Q: What does HSE06 give for interstitial O near the a-Al₂O₃/a-SiO₂ interface (2.0 Å into the amorphous Al2O3 from interface 1, bonded to 1 Al + 1 O at charge +1, bonded to 3 Al at charge -2) (remark: one site in one model; includes a wider rearrangement of the stack; not converged with the cell's size; its depth differs with its charge; this method missed its lab check)?
A: The ε(0/-2) − E_VBM, a-Al₂O₃ is 1.56 eV, the E_CBM(a-Al₂O₃) − ε(0/-2) is 3.88 eV, the ε(0/-2) − E_VBM, a-SiO₂ is 2.08 eV and the E_CBM(a-SiO₂) − ε(0/-2) is 5.39 eV.

Task: estimate the r2SCAN result for an In atom (neighbours O at 2.03, 2.13, 2.19 and 2.22 Å; H at 1.84 Å; nearest metal Zn at 3.12 Å; 1.84 Å from the defect) at an O vacancy holding one H (charge 0; as H on metal; the missing O was bonded to 2 In and 1 Zn; nearest metals Zn at 1.8 Å, In at 2.2 Å, In at 2.3 Å, Zn at 2.9 Å and Ga at 3.5 Å) in amorphous In-Ga-Zn oxide (In:Ga:Zn = 2:1:2) (remark: a learned potential made the glass; it may ionize in a larger cell; this form is never the stable one in HSE06).
Answer: s contribution to the local spin moment in the PAW sphere 0.025 electrons, p-orbital spin population in the atom's PAW sphere 0.022 electrons and on-site d spin population (PAW sphere) 0.004 electrons

Task: estimate the PBEsol result for a single aluminum adatom at the B-type step edge, with its triangular microfacet, on rhodium (111) (remark: the same calculation in r2SCAN+rVV10 missed its lab check on metal adatoms).
Answer: step-foot adsorption energy, E_ads = E(slab+atom) − E(slab) − E(atom) -5.687 eV

Q: What does r2SCAN+rVV10//rev-vdW-DF2 give for the reaction Cu(P(CH3)3)(acac)* → Cu(CH3C(O)CHC(CH2)O)(P(CH3)3)* + H* on Al-terminated θ-CuAl2(001) precovered with 21.9 Cu per nm² (1.83 nm² cell, acac: acetylacetonate) (remark: the same calculation in rev-vdW-DF2 missed its lab check on clean surfaces' barriers; the surface itself rearranges; counts from the reactant's rearranged layer; the top may be too high, as its layer is in a higher form than the reactant's; the layer is metastable; the clean surface was searched harder than the layer; it binds differently on the clean surface)?
A: The ΔETS relative to the clean surface (gas-phase reference for both) is -0.37 eV.

Q: What does r2SCAN+rVV10 give for the reaction CCl4(g) → CCl3* + Cl* (dissociative adsorption; CCl3 goes to the P atom and Cl to the In atom) at two bonded surface atoms (bare In and bare P) on InP (111)A (clean, 2x2 reconstruction) (1.80 nm² cell)?
A: The formed C-P bond length in the final state (FS) is 1.92 Å and the formed Cl-In bond length in the final state (FS) is 2.41 Å.

Task: estimate the ωB97X-D3(BJ) result for the formation of RhH₂Cl(PF₃)₃ from RhH(PF₃)₃ and HCl by gas-phase oxidative addition.
Answer: Hirshfeld stockholder charge of the first reactant's rhodium atom -0.06 e, length of the reacting Cl–H bond in the second reactant 1.28 Å, Mayer bond order of the reacting Cl-H bond in the second reactant 0.99 and charge on the chlorine centre in the second reactant by Hirshfeld partitioning -0.13 e

Q: What does DD-r2SCAN give for the S_Si–Oᵢ complex in diamond cubic silicon (Fd-3m, #227) (net spin 0 μB at charge +2 and 1 μB at charge +1) (remark: such values missed their lab check)?
A: The vertical PL energy, conduction band electron captured by the defect at q = +2 is 0.61 eV, the vertical photoionization energy for electron emission from charge state +1 is 1.00 eV, the photon energy of vertical emission on hole capture at charge +1, if radiative is 0.15 eV and the vertical hole photoionization energy of the defect in charge state +2 is 0.54 eV.

Q: What does rev-vdW-DF2 give for the band of the O-H stretch of weakly hydrogen-bonded OH bonded to Si (the lower in wavenumber of 2 such; one mode per cell) at the reacting site after the step O-Ru(C5H5)* + H2O + H2O → O-Ru(OH)* + CpH + H2O (earlier: RuCp2 binds at O-H and loses Cp as CpH) on α-cristobalite SiO2(101) with 4.9 single silanols per nm² (1.6 nm² cell) (remark: the product may have lower forms)?
A: The average length of the bonds undergoing the stretching vibration is 0.980 Å.

Task: estimate the r2SCAN+rVV10 result for a shorted capacitor of wurtzite AlN (0001) between Pt(111) electrodes (8 cation planes thick, fcc Pt strained to fit the film, abrupt single-domain model, with 1/3 N added for each outermost cation at its top interface, polarized toward the top interface, at the interface that the polarization points away from) (remark: not checked against measurements; an electrode reconstructed).
Answer: height of the first electrode layer above the film's outermost cations 2.64 Å, buckling Δz of the first electrode plane 0.40 Å, total Bader charge in the interface-side half of the electrode slab 1.17 e/nm², average Bader charge of the film's outermost N atoms -1.95 e and maximum N–cation rumpling at the film's termination (positive for N outward) 0.51 Å

Task: estimate the ωB97X-D3(BJ) result for Hf(OH)₂I₂ + H₂O → Hf(OH)₃I + HI (gas-phase protonolysis).
Answer: Hf–I bond distance (reacting bond, first reactant) 2.69 Å, Mayer's bond order for the reacting hafnium-iodine bond in the first-listed reactant 1.07, Hirshfeld stockholder charge of the first reactant's hafnium atom 0.66 e, length of the reacting H–O bond in the second reactant 0.96 Å and Mayer bond order of the reacting H-O bond in the second reactant 1.00

Task: estimate the PBEsol on HSE06 geometries result for the B_Ga–Mn_Ga complex in alpha-gallium(III) nitride (charge +2, spin 1, about Cs symmetry, nucleus: Ga with 4 N at 1.93 to 2.03 Å, 3.19 Å from the atom with the most spin, mean of 2 alike).
Answer: nuclear quadrupole coupling constant (NQCC) of gallium-69 20.8 MHz and N↑ − N↓ in the atom's Voronoi cell 0.010 electrons

Task: estimate the DD-r2SCAN result for the F_O–In_Hf complex in monoclinic hafnia (P2₁/c, #14) (on the O site with 3 Hf neighbours at a mean 2.08 Å, net spin 1 μB at charge -1 and 0 μB at charge -2) (remark: one charge is never the lowest (negative U); it has rearranged away from the named sites; from an extrapolated curve; such values missed their lab check).
Answer: lattice relaxation energy in charge state -2, starting from the relaxed structure of charge state -1 1.77 eV

Q: What does r2SCAN+rVV10 give for the reaction HF(g) → HF(surface, split or whole) on reconstructed hydroxylated tetragonal SrTiO₃(001) with SrO termination, μ2-OH bridging two Sr plus lattice OH, after adsorption of 3.3 HF/nm² (1.21 nm² cell) (remark: not checked against measurements)?
A: The avg. reaction energy, zero to current coverage is -1.78 eV and the mean energy change of the reaction on going from 1.7 nm⁻² to this coverage is -1.72 eV.

Q: What does HSE06 on r2SCAN geometries give for an H atom (neighbours Ga at 1.68 Å (which has 3 O), Ga at 1.69 Å (3 O); nearest O at 2.66 and 2.79 Å) at an O vacancy holding one H (charge +1; as H on metal; the missing O was bonded to 2 Ga and 1 Zn; nearest metals Ga at 1.8 Å, Ga at 1.8 Å, Zn at 2.6 Å, Zn at 3.2 Å and Ga at 3.4 Å) in a-InGaZnO (In:Ga:Zn = 1:3:6) (remark: such values missed their lab check, which had only other elements; a learned potential made the glass)?
A: The ²H quadrupole coupling C_Q (eQV_zz/h) is 0.080 MHz and the EFG tensor asymmetry is 0.33.

Q: What does HISS give for F on O's site in amorphous InGaZnO4 (at an O site originally bonded to Zn at 1.96 Å, In at 2.03 Å, In at 2.08 Å) (remark: a learned potential made the glass; not checked against measurements; one site in one model; one of its charges may have a lower form; the ion has left its site, so it's more like an interstitial near a neutral vacancy; includes a lasting rearrangement of the glass)?
A: The transition level (+1/−1) below Ec is 0.22 eV.

Q: What does PBEsol ΔSCF on r2SCAN+rVV10 geometries give for a C atom (bonded to 3 H and C; one of 2 alike) of intact adsorbed iPrOH on Ir(111)-(2×2) with 0.25 ML of O in fcc sites (coverage 0.98 per nm²) (remark: not checked against measurements; the hole is probably overscreened in this small cell)?
A: The core-level C 1s binding-energy shift (relative to C bonded to 3 H and C in gaseous iPrOH, a mean over 2 such atoms, after adding the adsorbate-free surface's work function) is -0.17 eV.